Calculated properties

When thermal ALD of Rh on Rh(111) from Rh(hfac)(CO)2, then Zn(C2H5)2 (doses: 10 Pa for 2 s then 100 Pa for 10 s, with 5 s purges, hfac: hexafluoroacetylacetonate) is calculated with a mean-field microkinetic model on rev-vdW-DF2 (worse than guessing on published processes) (remark: this model missed its lab check; the model has no sink for the precursor's carbon, so any that stays limits growth; saturation is unsure, as dense layers rebuild the surface; self-limited growth, with solid C favoured), the net Rh growth per cycle (400 °C) is 0.32 atoms/nm².